Simulation summary

Ba₄Ir₂Pt₂C₃N (space group Fmmm) by optB86b-vdW (remark: doubtful: it includes the strain energy of another functional's geometry) => formation energy per atom -0.31 eV atom⁻¹
Ba2WAlO6 (space group Fm-3m) by r²SCAN => a 7.927 Å, D_calc 7.754 g cm⁻³, mean nearest-neighbor separation 2.138 Å, Ba–neighbour distance averaged over the 12 closest atoms 2.803 Å
PbZnSeTe (space group R3m) by GGA-PBEsol (remark: without LO-TO splitting) => highest-frequency Γ mode without LO–TO splitting 197 cm⁻¹
TaHfMoRh (space group P4mm), using the TaNbMoRh cell parameters by GGA-PBEsol => bulk resistivity at room temperature 16.1 μΩ·cm
Ag₂B₂SeTe₃ (space group C2), biaxial ε∥ = -1.5%, (001) plane by GGA-PBEsol (remark: without LO-TO splitting) => highest-frequency Γ mode without LO–TO splitting 569 cm⁻¹
RuIn₃ (space group P4₂/mnm), biaxial ε∥ = +2.4%, (110) plane by HSE => computed Eg (direct) 0.864 eV
AgAl₇ (space group Cmmm) by PET-OMAD-S (machine-learned potential) => formation energy per atom 0.02 eV atom⁻¹
Au₂O₃ (space group Fdd2) by r²SCAN => computed Eg (direct) 1.584 eV